gaseous BaI⁺, singlet, cation of: barium monoiodide
functional: ωB97X-D3(BJ)
remark: the ion may have a lower form
r(Ba-I): 2.840 angstrom